Simulation summary

Compound	Symmetry	Case	Theory	Remark	Computed band gap [eV]	experiment
CuAl2-type NiTa2	-	-3% biaxial strain parallel to (001)	HSE06 hybrid DFT	-	0.00	unstrained NiTa2 (C16, I4/mcm): band gap = 0 eV (a metal, no gap)
AlY3Sc2N6	Cmmm	-	DFT-LDA	doubtful: the gap is so narrow that the bands may be crossed or inverted	0.11	-